First-principles data

According to r²SCAN + spin-orbit coupling, valence-band holes in InScAg2O4 (space group P-3m1) (remark: The undoped crystal's own electrons and holes change the coefficient by 10 μV/K or more up to 10¹⁸ per cm³ at 900 K, and the second set's often at heavier doping and lower temperature too. Those values hang on the gap, and on giving electrons and holes the same relaxation time. r2SCAN usually makes a gap too narrow. HSE06 gives these bands a gap of 2.16 eV) has a highest power factor over relaxation time (300 K) of 35 ×10¹⁰ W/(m K² s), a highest power factor over relaxation time (600 K) of 64 ×10¹⁰ W/(m K² s) and a highest power factor over relaxation time (900 K) of 84 ×10¹⁰ W/(m K² s).
According to r²SCAN+rVV10 and r²SCAN, AlBiBa2Se5 (space group Cmc21) has a mean longitudinal polar phonon of 19 meV.